With DFT-PBEsol, we obtain for a random distribution of interstitial nitrogen in scandium trialuminide [#221] (2.9 defects per 100 lattice sites) an electronic density of states at the Fermi energy, N(EF) of 0.34 states/(eV atom). Calculations on a freestanding 2.37 nm thick membrane with (100) surface orientation, made of molybdenum [#229] (thickness of 15 atomic planes) with PBEsol on rescaled r²SCAN geometries yield an electronic density of states at the Fermi energy, N(EF) of 0.650 states/(eV atom). Calculations on a freestanding 1.94 nm thick membrane with (100) surface orientation, made of ruthenium aluminide [#221] (13-layer slab, Al-terminated on both sides) with RPBE on rescaled r²SCAN geometries yield an electronic density of states at the Fermi energy, N(EF) of 0.682 states/(eV atom). With DFT (r2SCAN), we obtain for an isolated [001] nanowire with a diameter of 1.02 nm, made of molybdenum disilicide [#139] (Mo16Si32 per period, 48 atoms in total) an electronic density of states at the Fermi energy, N(EF) of 0.259 states/(eV atom). With RPBE on rescaled PBEsol geometries, we obtain for an isolated [110] nanowire with a diameter of 0.64 nm, made of platinum [#225] (6 atoms in one repeat length) an electronic density of states at the Fermi energy, N(EF) of 1.74 states/(eV atom). Calculations on Cu80O20 with an amorphous structure (formed by rapid cooling of the melt) with r²SCAN on PBEsol geometries (remark: a learned potential made the glass) yield a Fermi-level density of states of 0.26 states/(eV atom). Calculations on a random distribution of interstitial carbon in ruthenium [#194] (3.1 defects per 100 lattice sites) with r²SCAN on PBEsol geometries yield an electronic density of states at the Fermi energy, N(EF) of 0.79 states/(eV atom). Calculations on a free-standing 1.32 nm diameter [110] nanowire of CoSi2 [Fm-3m] (41 atoms per repeat, as Co14Si27) with DFT (r2SCAN) (remark: magnetic here, unlike the bulk, perhaps spuriously; functionals differ widely on its moments; its moments gain little, and may vanish with more k-points; another spin state competes) yield an electronic density of states at the Fermi energy, N(EF) of 0.399 states/(eV atom). With PBEsol on rescaled r²SCAN geometries, we obtain for a freestanding 0.93 nm thick membrane with (100) surface orientation, made of intermetallic Mo3Al [#223] (7 atomic planes, Al/Mo termination top and bottom) an electronic density of states at the Fermi energy, N(EF) of 0.751 states/(eV atom). With DFT-PBEsol, we obtain for W80C20 with an amorphous structure (formed by rapid cooling of the melt) (remark: a learned potential made the glass) a Fermi-level density of states of 0.56 states/(eV atom). Calculations on antisite disorder in VSi2 [P6222] (long-range order parameter 0.50, where 1 is ordered and 0 random) with r²SCAN on PBEsol geometries (remark: the lattice partly rebuilt itself on relaxing; a cell changed shape, which a film might not allow) yield an electronic density of states at the Fermi energy, N(EF) of 0.49 states/(eV atom) and an energy per atom relative to the perfect crystal of 0.365 eV per atom. Calculations on a free-standing 1.85 nm thick (0001) film of WC [P-6m2] (13 atomic layers, both faces W-terminated) with PBEsol + non-self-consistent spin-orbit coupling on rescaled r²SCAN geometries yield an electronic density of states at the Fermi energy, N(EF) of 0.187 states/(eV atom). Calculations on randomly distributed substitutional Ti on Si sites in titanium monosilicide [#62] (12% of Si sites, equivalent to 6.2 per 100 total lattice sites) with r²SCAN on PBEsol geometries (remark: run without spin, though such a defect may be magnetic) yield an electronic density of states at the Fermi energy, N(EF) of 0.58 states/(eV atom). Calculations on a random distribution of interstitial nitrogen in aluminum [#225] (5.8 defects per 100 lattice sites) with r²SCAN on PBEsol geometries yield an electronic density of states at the Fermi energy, N(EF) of 0.35 states/(eV atom). With LDA on PBEsol geometries, we obtain for a random distribution of interstitial carbon in cobalt monosilicide [#198] (3.1 defects per 100 lattice sites) (remark: the interstitials may not be on their most stable site) an electronic density of states at the Fermi energy, N(EF) of 0.28 states/(eV atom). With PBEsol + non-self-consistent spin-orbit coupling on rescaled r²SCAN geometries, we obtain for an isolated [110] nanowire with a diameter of 0.96 nm, made of niobium arsenide [#109] (Nb10As10 per period, 20 atoms in total) (remark: partly reconstructed from the ideal cut) an electronic density of states at the Fermi energy, N(EF) of 0.648 states/(eV atom).